Computed values

* GeSi7 (Pmm2), Ga substituting for Ge, 1 in 4: DFT-PBE (remark: doubtful: it includes the strain energy of another functional's geometry) substitution energy E_sub 0.56 eV
* GaAs (P3m1), P-for-As substitution (PAs), site fraction 1/18: PBE+D3(BJ) (remark: doubtful: it includes the strain energy of another functional's geometry) substitution energy E_sub -0.12 eV
* Se (P3_121), Sb at a substitutional site (SbSe), site fraction 1/27: PBE+D3(BJ) substitution energy E_sub 0.01 eV
* SrAl4 (I4/mmm), Na substituting for Sr, 1 in 5: RPBE (remark: doubtful: it includes the strain energy of another functional's geometry) substitution energy E_sub 1.28 eV
* LiAlS2 (R3m), Mg-for-Al substitution (MgAl), site fraction 1/7: DFT-PBEsol substitution energy E_sub 0.25 eV
* Mg3Zn2O5 (I4/mmm), In substituting for Mg (site 1 of 2), 1 in 15: DFT (LDA) (remark: doubtful: it includes the strain energy of another functional's geometry) substitution energy E_sub 5.12 eV
* ZrPtGe (F-43m), Ti-for-Zr substitution (TiZr), site fraction 1/8: DFT-PBEsol substitution energy E_sub 0.54 eV
* PdTiMoS6 (Cm), Se-for-S substitution (SeS) (site 1 of 6), site fraction 1/30: PBE+D3(BJ) substitution energy E_sub 0.30 eV
* MoRe3S4Te4 (R3m), Br-for-S substitution (BrS) (next to 3 Re), site fraction 1/8: PET-OMat-S (machine-learned potential) substitution energy E_sub 1.69 eV
* MgCl2 (P42/mnm), Te substituting for Cl, under -1% of biaxial strain in the (001) plane, 1 in 16: DFT-PBEsol (remark: doubtful: it includes the strain energy of another functional's geometry) substitution energy E_sub 3.72 eV
* W2MoVS8 (Pmm2), Re substituting for W (site 1 of 2), 1 in 4: LAK (remark: doubtful: it includes the strain energy of another functional's geometry) substitution energy E_sub 1.29 eV
* La2AuAgSb4 (P-4m2), In-for-Ag substitution (InAg), site fraction 1/4: DFT (r2SCAN) (remark: doubtful: it includes the strain energy of another functional's geometry) substitution energy E_sub 0.25 eV
* anticotunnite Na2S, Ca-for-Na substitution (CaNa) (3-fold site), site fraction 1/16: MACE-MPA-0+D3(BJ) (machine-learned potential) substitution energy E_sub -0.73 eV
* Ta2S5 (Pmmn), W-for-Ta substitution (WTa), site fraction 1/8: RPBE (remark: doubtful: it includes the strain energy of another functional's geometry) substitution energy E_sub 1.83 eV
* CaF2-type CoSi2, Cu-for-Co substitution (CuCo), site fraction 1/8: PET-OMat-S (machine-learned potential) substitution energy E_sub 1.23 eV
* Nb2CN (Pm), O-for-C substitution (OC) (site 1 of 3), site fraction 1/6: SevenNet-l3i5 (machine-learned potential) substitution energy E_sub -1.72 eV
* GeSi5 (I-4m2), B-for-Si substitution (BSi) (site 1 of 3), site fraction 1/25: DFT-PBEsol substitution energy E_sub 0.85 eV
* WTe2, Re-for-W substitution (ReW) in a sheet, site fraction 1/12: SevenNet-0 (machine-learned potential) substitution energy E_sub -0.01 eV
* AlBN2 (Pm), C-for-N substitution (CN) (4-fold site), site fraction 1/16: DFT-PBE (remark: doubtful: it includes the strain energy of another functional's geometry) substitution energy E_sub 3.63 eV
* SiO2 (P1), N substituting for O (site 3 of 8), 1 in 16: DFT (r2SCAN) (remark: doubtful: it includes the strain energy of another functional's geometry) substitution energy E_sub 5.34 eV
* AcH2 (Fm-3m), F-for-H substitution (FH), site fraction 1/32: DFT-PBEsol substitution energy E_sub -4.52 eV
* Si-III, Al at a substitutional site (AlSi), site fraction 1/32: AM05 (remark: doubtful: it includes the strain energy of another functional's geometry) substitution energy E_sub 0.55 eV
* GeSb2Se2Te2 (R3m), Zn-for-Sb substitution (ZnSb) (next to 6 Se), site fraction 1/8: rVV10 substitution energy E_sub -0.14 eV
* ordered Hf0.5Zr0.5C (R-3m), P-for-C substitution (PC), site fraction 1/14: DFT-PBE (remark: doubtful: it includes the strain energy of another functional's geometry) substitution energy E_sub 0.21 eV
* InGaTe2 (P-6m2), Hg substituting for In, 1 in 8: PBE+D3(BJ) substitution energy E_sub 0.57 eV
* CdI2-type SnSe2, I-for-Se substitution (ISe), site fraction 1/18: DFT (LDA) (remark: doubtful: it includes the strain energy of another functional's geometry) substitution energy E_sub -0.44 eV
* D019 YAl3 (P6_3/mmc), Zn-for-Al substitution (ZnAl), site fraction 1/18: DFT-PBEsol substitution energy E_sub 0.18 eV
* Au2S (Pn-3m), Bi-for-S substitution (BiS), site fraction 1/8: DFT (LDA) (remark: doubtful: it includes the strain energy of another functional's geometry) substitution energy E_sub 3.54 eV
* η-MgZn2, In-for-Mg substitution (InMg), site fraction 1/12: DFT-PBE (remark: doubtful: it includes the strain energy of another functional's geometry) substitution energy E_sub 0.73 eV
* sulphotsumoite (Bi3Te2S), I-for-S substitution (IS), site fraction 1/6: MACE-MPA-0 (machine-learned potential) (remark: doubtful: it includes the strain energy of another functional's geometry) substitution energy E_sub -0.49 eV
* TiNb2TaC4 (P2/m), W-for-Ta substitution (WTa), site fraction 1/4: r2SCAN+D3(BJ)+SOC (remark: doubtful: it includes the strain energy of another functional's geometry) substitution energy E_sub 1.78 eV
* KCNS (Pbcm), P-for-N substitution (PN), site fraction 1/8: MACE-MPA-0 (machine-learned potential) substitution energy E_sub 1.84 eV